DFT results

We ran HSE06 on In2SrSe2S2 (Cccm, No. 66) and found that its electronic permittivity is 5.52, its refractive index is 2.35, its birefringence is 0.360, its reflectance below the gap is 0.162 and its electronic polarisability is 27.4 Å³ per formula unit.
We ran r2SCAN on CrBaO4 (P21/c, No. 14) and found that its electronic permittivity is 3.33, its ionic permittivity is 5.57, its refractive index is 1.82, its birefringence is 0.081, its reflectance below the gap is 0.085 and its electronic polarisability is 10.1 Å³ per formula unit. As measured, CrBaO4 (hashemite, Pnma) has a refractive index of 1.96 (at 589 nm, orthorhombic).
When Sn2SeS3 (Pm, No. 6) is calculated with HSE06, the electronic permittivity is 6.95, the refractive index is 2.64, the birefringence is 0.496, the reflectance below the gap is 0.202 and the electronic polarisability is 22.8 Å³ per formula unit.
When TiV3O8 (P1) is calculated with HSE06, the electronic permittivity is 5.33, the refractive index is 2.31, the birefringence is 0.233, the reflectance below the gap is 0.156 and the electronic polarisability is 19.6 Å³ per formula unit.